DFT results

cubic USrBa$_2$O$_6$ (Fm$\bar{3}$m) by DFT-PBEsol (remark: doubtful) → hole mass (harmonic mean over directions) 1.463 m_e
CaZnO2 (Pmmn), -2.4% biaxial strain in the (001) plane by DFT-PBEsol → energy relative to the unstrained cell 12.30 meV/atom, mean in-plane stress, positive in tension -6.972 GPa
orthorhombic Rb$_2$KCs$_3$Te$_6$ (Imm2) by DFT-PBEsol → formation energy -0.79 eV per atom
tetragonal LuTlRb$_2$Cl$_6$ (P4/mmm) by DFT-PBEsol → volume 34.6 Å³ per atom